DFT results

When KCr2OF5 (P4/mmm) is calculated with r²SCAN+U, the heat of formation is -2.8 eV/atom.
We ran r²SCAN on AgCuF4 (P21) and found that its heat of formation is -1.6 eV/atom.
When MgMn2Rh2P4 (P21/m) is calculated with r²SCAN+rVV10, the heat of formation is -0.6 eV/atom.
We ran r²SCAN on W2CuSn (P3m1) and found that its heat of formation is 0.1 eV/atom.
We ran r²SCAN on In2N (P4/nmm) and found that its heat of formation is 0.3 eV/atom.
We ran r²SCAN on FeGa2Al (Cmcm) and found that its heat of formation is -0.1 eV/atom.
We ran r²SCAN on TaOsC (P4/nmm) and found that its heat of formation is -0.3 eV/atom.
We ran r²SCAN+U on LaMnHfO5 (Pc) and found that its heat of formation is -3.3 eV/atom.
We ran r²SCAN+rVV10 on FeHfZrS5 (C2/m) and found that its heat of formation is -1.5 eV/atom.
When FeTa2Te6 (P21/m) is calculated with r²SCAN+rVV10, the heat of formation is -0.3 eV/atom.
When Mg2Zn2SiN4 (Cmc21) is calculated with r²SCAN, the heat of formation is -0.8 eV/atom.
We ran r²SCAN on Sc2Ir4PtBeB2 (P4/mbm) and found that its heat of formation is -0.9 eV/atom.
When silica (SiO2) (Cmc21) is calculated with r²SCAN+rVV10, the heat of formation is -3.0 eV/atom. When SiO2 (quartz α) is measured, the formation enthalpy is -910.9 kJ/mol, or -3.1468 eV/atom.
When ZnGaN2 (R-3m) is calculated with r²SCAN, the heat of formation is -0.2 eV/atom.
We ran r²SCAN on Fe3Si5 (I4/mcm) and found that its heat of formation is 0.2 eV/atom.
When GdScO3 (Cmcm) is calculated with r²SCAN, the heat of formation is -3.7 eV/atom.